With DFT (PBEsol), we obtain for Si randomly substituted for Ru in ruthenium metal (space group P63/mmc) (12.0 per 100 lattice sites) a typical nearest-neighbour Si–Si separation of 2.79 Å, a typical shortest Si–Ru distance for each Si atom of 2.54 Å and a typical nearest-neighbour Ru–Ru separation of 2.60 Å.

Calculations on pseudomorphic Ag on Au(111) (1 monolayer) with r2SCAN+rVV10 yield a work function of 4.61 eV, a shortest adlayer–Au(substrate) interatomic distance, first adlayer of 2.88 Å, a Bader atomic charge averaged over the first layer of 0.07 e, a surface-layer spin moment per atom, magnitude, from Hirshfeld analysis of 0.00 Bohr magnetons and a top-layer ε_d relative to E_F of -4.29 eV.

With RPBE, we obtain for a vacancy on the palladium sublattice (V_Pd) in PdAl (space group P213) (remark: the same calculation in r2SCAN missed its lab check on diffusion in compounds) an effective defect formation energy in the stoichiometric compound at 300 °C of 1.48 eV.

Calculations on the Zn–Hg pair (neutral atoms, isolated) (lowest electronic state found, head-on collision, by centre-of-mass energy) with scalar-relativistic MP2 (remark: not checked against measurements) yield a distance of closest approach at 1 eV of 2.223 Å, a distance of closest approach at 3 eV of 1.971 Å, a distance of closest approach at 10 eV of 1.688 Å, a distance of closest approach at 30 eV of 1.432 Å, a distance of closest approach at 100 eV of 1.156 Å and a distance of closest approach at 300 eV of 0.909 Å.

Calculations on an In atom (bonded to 7 O; 2.78 Å from the defect) at interstitial H (charge +1; as a hydroxyl; nearest metals In at 2.6 Å, In at 2.7 Å, In at 2.8 Å, Ga at 2.8 Å and Zn at 2.9 Å) in a-InGaZnO4 (cooling rate 270 K/ps) with HSE06 on r2SCAN geometries (remark: such values missed their lab check, which had only other elements; a learned potential made the glass; includes a lasting rearrangement of the glass) yield a C_Q(¹¹⁵In) of -130 MHz.

Calculations on Nb on Hf's site in monoclinic HfO2 (space group P21/c) (charge -1, spin 1, about C1 symmetry, nucleus: Nb with 7 O at 2.11 to 2.28 Å, part of the defect and with the most spin) with hybrid DFT (HSE06) (remark: not checked against measurements) yield a C_Q(⁹³Nb) of 44.6 MHz and a η_EFG of 0.84.

Calculations on the reaction GeH2* → Ge* + H2(g) (elimination from an adsorbed fragment; the group's H leaves with one of its own H atoms) bridging the two atoms of one dimer (Si and Si) on hydrogen-passivated (2×1) reconstruction of the silicon (001) surface, outside the reaction site (2.36 nm² cell) with r2SCAN+rVV10 yield a change in the reaction energy on including ZPE, with the products fully separated of -0.13 eV.

With DFT (r2SCAN), we obtain for interstitial H in amorphous In-Zn oxide (In:Zn = 5:1) (charge -1, with H bonded to Zn at 1.65 Å, In at 1.90 Å, and 2.49 Å from the nearest O) (remark: a learned potential made the glass; this method's wavenumbers just missed their lab check) a top harmonic frequency among the H vibrations of 1494 cm-1 and a q_Bader(H) of -0.41 e.

Calculations on the reaction Hf(acac)* + 3 F* → HfF3(acac)(g) at the added Hf atom (originally bonded to 6 F) on HfF4 (100) with one HfF4 unit added (1.52 nm² cell) with HSE06-D3(BJ)//r2SCAN+rVV10 (remark: not checked against measurements) yield an etch product desorption energy of 2.52 eV.

Calculations on O in-diffusion at Si-terminated C54 TiSi2(111) (axes a < b < c, 1.5 O atoms/nm², from its most stable site up to 2.15 Å deep to that 2.15 to 4.3 Å deep) with r2SCAN+rVV10 + harmonic transition-state theory on rescaled rev-vdW-DF2 geometries and vibrations (remark: not checked against measurements; the clean surface is partly reconstructed) yield a log₁₀[k(200 °C)/s⁻¹] of 6.4, a log₁₀[k(300 °C)/s⁻¹] of 7.6 and a log₁₀[k(400 °C)/s⁻¹] of 8.4.

With optB88-vdW//rev-vdW-DF2, we obtain for the CHCHO + O → CHCO + OH reaction with all species adsorbed on Rh(211) (remark: not checked against measurements) a surface reaction energy ΔE, each adsorbate in its own cell of -0.59 eV.

Calculations on the Ru–Re pair (neutral atoms, isolated) (lowest electronic state found, head-on collision, by centre-of-mass energy) with scalar-relativistic Hartree-Fock (remark: not checked against measurements; lacks spin-orbit coupling, which matters here) yield a distance of closest approach at 10 eV of 1.677 Å, a distance of closest approach at 30 eV of 1.412 Å and a distance of closest approach at 100 eV of 1.169 Å.